Calculated properties

YIr₂Ga₂ (I4/mmm); r²SCAN; states at the Fermi level per eV per atom of its element (Y 4d) 0.55; states at the Fermi level per eV per atom of its element (Ir 5d) 0.69; states at the Fermi level per eV per atom of its element (Ga 4s) 0.048; states at the Fermi level per eV per atom of its element (Ga 4p) 0.36
Y₆RhAu₅ (Immm); r²SCAN; volume 23 Å³/atom
TiFe₆Ge (P4/mmm); r²SCAN; electrons per atom (filled shells, Ti 3d) 3.0; band centre from the Fermi level (filled shells, Ti 3d) -2.32 eV; electrons per atom (filled shells, Fe 3d) 6.8; band centre from the Fermi level (filled shells, Fe 3d) -2.61 eV; electrons per atom (filled shells, Ge 4s) 1.5; band centre from the Fermi level (filled shells, Ge 4s) -10.02 eV
HfTi₅C₆ (C2/m); r²SCAN; volume 11 Å³/atom